We ran PBEsol on the W_B defect in cubic BAs (F4̄3m) (charge state -1, W relaxed off-center, resembling an interstitial–vacancy pair) (remark: rough, as its electronic state depends on the k-points) and found that its distance from W to B (the nearest B among the neighbors of W and of its starting site) is 2.13 Å, its distance from W to B (the 2nd to 3rd nearest B among the neighbors of W and of its starting site) is 2.16 Å, its distance from W to As (the nearest As among the neighbors of W and of its starting site) is 2.45 Å, its distance from W to As (the 2nd to 3rd nearest As among the neighbors of W and of its starting site) is 2.47 Å, its distance from W to As (the 4th to 5th nearest As among the neighbors of W and of its starting site) is 2.59 Å and its distance from W to As (the 6th nearest As among the neighbors of W and of its starting site) is 2.61 Å.